Simulation summary

MACE-MPA-0 (machine-learned potential) run on trigonal Hf2GeO6 (P-3m1, trigonal) finished: shear modulus (Hill average) = 94.90 GPa, Young's modulus (Hill average) = 250.5 GPa, elastic constant C11 = 362.9 GPa, elastic constant C12 = 158.5 GPa, elastic constant C13 = 192.7 GPa, elastic constant C33 = 281.5 GPa
SevenNet-0 (machine-learned potential) run on InGaScAlS6 (R3) finished: lowest optical phonon at the zone centre (negative if imaginary) = 61.27 cm⁻¹
PBEsol run on SnPtS3Se, two-dimensional crystal, uniaxial strain of +3% parallel to the shortest primitive vector (remark: doubtful) finished: ionization potential = 6.30 eV
PBEsol run on Co6ZrSiGe5 (P-6m2) finished: formation energy = -0.46 eV/atom
rev-vdW-DF2 run on MgGeSn4O6 (P4mm), at 4.5 GPa finished: lattice constant a = 3.808 Å, lattice constant c = 12.49 Å, density = 6.122 g/cm³, mean distance to the nearest neighbour = 2.131 Å, shortest distance from O to its first shell of neighbours = 1.964 Å, longest distance from O to its first shell of neighbours = 2.243 Å
r2SCAN run on tetragonal PbZn2PSb (P4mm, tetragonal), at 3 GPa finished: density of states within about 0.2 eV of the Fermi level = 0.390 states/eV per atom
PBE run on tetragonal YCoGa5 (P4/mmm, tetragonal), at 3 GPa finished: change in volume = -3.198 %
r2SCAN run on rhombohedral Li2Mn3BiO8 (R-3m, rhombohedral) finished: largest spin moment on one atom = 3.750 μB